| crystal | symmetry | system | functional | remark | result |
|---|---|---|---|---|---|
| Os2FeZrB2 | No. 65 | spins parallel | PBEsol | - | electronic DOS in a window of about ±0.4 eV centered on the Fermi energy 0.704 states/eV per atom; degree of spin polarisation around EF -20.10 %; largest single-site spin moment (m_max) 1.255 μ_B |
| TiTe2 | Pa-3 | - | r2SCAN | - | electronic DOS in a window of about ±0.4 eV centered on the Fermi energy 0.518 states/eV per atom; degree of spin polarisation around EF 33.74 %; largest single-site spin moment (m_max) 1.196 μ_B |
| GaCr3Mn2S8 | No. 166 | - | PBEsol | not the ground state | electronic DOS in a window of about ±0.4 eV centered on the Fermi energy 0.236 states/eV per atom; degree of spin polarisation around EF 59.74 %; G_Hill 32.95 GPa; Young's modulus (Voigt–Reuss–Hill average) 88.28 GPa; elastic stiffness coefficient c11 136.7 GPa; elastic stiffness coefficient c12 67.71 GPa |
| CrLi2RbO4 | No. 121 | no spin | LDA+U | - | electronic DOS in a window of about ±0.4 eV centered on the Fermi energy 0.411 states/eV per atom |